{"formula": "Cu3POSe3", "sg": "Cm", "xc": "r²SCAN", "electric field gradient (EFG) Vzz at phosphorus nuclei [×10²¹ V/m²]": -2.34, "P quadrupolar asymmetry parameter ηQ": 0.16, "electric field gradient (EFG) Vzz at oxygen nuclei [×10²¹ V/m²]": 9.05, "O quadrupolar asymmetry parameter ηQ": 0.46, "magnitude of the O quadrupole coupling constant [MHz]": 5.60, "O NQR frequency ν_NQR (highest line) [MHz]": 1.62}
{"formula": "Ce₂SbON", "sg": "I4̄m2, no. 119", "xc": "r²SCAN", "distance between the nearest cerium and nitrogen atoms [Å]": 2.30, "distance between the nearest cerium and oxygen atoms [Å]": 2.30, "distance between the nearest cerium and antimony atoms [Å]": 3.47}
{"formula": "breithauptite (nickel monoantimonide)", "xc": "r²SCAN", "R at λ = 450 nm [%]": 34, "R at λ = 550 nm [%]": 56, "R at λ = 633 nm [%]": 59, "R at λ = 650 nm [%]": 60}
{"formula": "Ti₂Ni₃Si", "sg": "P6₃/mmc, no. 194", "xc": "r²SCAN", "incompressibility [GPa]": 198}